DFT results

RuCo2NiSi8 (No. 160), ε = -3% along [0001], all other strain components zero by GFN1-xTB (tight binding) => E_strained − E_unstrained 6.825 meV/atom, uniaxial stress (tension positive) -5.450 GPa
Sm2TiAlO6 (No. 123), under 3 GPa pressure by PBE => electronic DOS in a window of about ±0.2 eV centered on the Fermi energy 1.475 states/eV per atom, spin polarisation near the Fermi level 98.81 %, largest on-site spin moment 5.299 μB